First-principles data

1. thermal ALD of Mo on Mo(110) using MoBr<sub>4</sub> and Si<sub>2</sub>H<sub>6</sub>, doses: 10 Pa for 2 s then 100 Pa for 10 s, with 5 s purges: a mean-field microkinetic model on r2SCAN+rVV10//rev-vdW-DF2 (worse than guessing on published processes) (remark: this model missed its lab check; self-limited growth; the outcome rests on a by-product's vapour pressure, which is very unsure) net GPC (Mo, 400 °C) 12 atoms/nm²